Simulation summary

PET-MAD-S 1.6 (machine-learned potential) run on HfGeO4 in #65 finished: Hill shear modulus = 127.8 GPa, aggregate Young's modulus Y (VRH) = 324.8 GPa, VRH Poisson's ratio = 0.271, longitudinal wave velocity of the polycrystalline aggregate = 7.136 km/s, polycrystalline transverse sound velocity = 3.998 km/s, Debye temperature from elastic constants = 597.3 K
MACE-MPA-0 (machine-learned potential) run on In4Si3O12 in I-43d finished: Hill shear modulus = 33.68 GPa, aggregate Young's modulus Y (VRH) = 87.55 GPa, C11 = 125.8 GPa, C12 = 46.30 GPa, C44 = 30.16 GPa, VRH Poisson's ratio = 0.299
PBE+D3(BJ) run on ordered Sn0.5Si0.5S2 in #115 finished: Hill shear modulus = 16.68 GPa, aggregate Young's modulus Y (VRH) = 42.31 GPa, C11 = 132.4 GPa, C12 = -2.67 GPa, C13 = 12.60 GPa
MACE-MPA-0 (machine-learned potential) run on Ti4LiRbO8 in #216 finished: Hill shear modulus = 25.70 GPa, aggregate Young's modulus Y (VRH) = 72.51 GPa, C11 = 158.1 GPa, C12 = 124.0 GPa, C44 = 33.88 GPa
PET-OMat-S (machine-learned potential) run on Ga2Pd3Sb2 in #12 finished: Hill shear modulus = 25.11 GPa, aggregate Young's modulus Y (VRH) = 68.97 GPa
DFT (PBE) run on Ca2NH in #164, constrained to the Ca2NF lattice finished: Hill shear modulus = 25.24 GPa, aggregate Young's modulus Y (VRH) = 65.02 GPa, C11 = 132.9 GPa, C12 = 43.12 GPa, C13 = 2.76 GPa
PET-OMat-S (machine-learned potential) run on Sn3S2Se in P-3m1 finished: Hill shear modulus = 23.89 GPa, aggregate Young's modulus Y (VRH) = 62.32 GPa, C11 = 84.73 GPa, C12 = 31.56 GPa, C13 = 44.20 GPa, C33 = 68.07 GPa
GFN1-xTB (tight binding) run on AlGa3In4N8 in #81 finished: Hill shear modulus = 38.79 GPa, aggregate Young's modulus Y (VRH) = 101.4 GPa, C11 = 124.7 GPa, C12 = 69.93 GPa, C13 = 69.27 GPa, C33 = 121.0 GPa